Task: estimate the LDA result for Ni2SbTe2 in P63/mmc.
Answer: density of states within about 0.4 eV of the Fermi energy 0.556 states/eV per atom